DFT results

| compound | system | theory | remark | result |
|---|---|---|---|---|
| Mo(110) with 8.0 F per nm² on its terrace | etch step *MoOF2 + *F → MoOF3(g) (the Mo is an adatom, and takes F from the terrace), 1.12 nm² cell | r2SCAN+rVV10 | a structure isn't fully relaxed | Bader charge of the reacting F atom at the transition state -0.73 e |
| fluorinated monoclinic HfO₂(1̄11) surface at a F coverage of 18.3 nm⁻² | ligand transfer F* + Zn(C2H5)2 → C2H5* + ZnF(C2H5), which hands C2H5 to a top Hf atom (originally bonded to 5 F and 3 O), cell area 1.31 nm² | r2SCAN+rVV10 | the starting site has a lower form; the surface is metastable, as it has a lower form | Bader charge of the reacting F atom at the transition state -0.74 e; Bader charge of the reacting Zn atom at the transition state 0.90 e; Bader charge of the reacting C atom at the transition state -0.54 e |
| Cu(111) with 1.1 F per nm² on its terrace | etch step *CuF + *F → CuF2(g) (the Cu is an adatom, and takes F from the terrace), 0.88 nm² cell | r2SCAN+rVV10 | - | Bader charge of the reacting F atom at the transition state -0.73 e |
| fluorinated α-Al₂O₃(0001), θ(F) = 15.3 nm⁻² | ligand transfer F* + SiHCl(CH3)2 → H* + SiFCl(CH3)2, which hands H to a top Al atom (originally bonded to 3 O and 3 F), cell area 1.37 nm² | r2SCAN+rVV10 | - | Bader charge of the reacting F atom at the transition state -0.92 e; Bader charge of the reacting Si atom at the transition state 3.02 e; Bader charge of the reacting H atom at the transition state -0.71 e |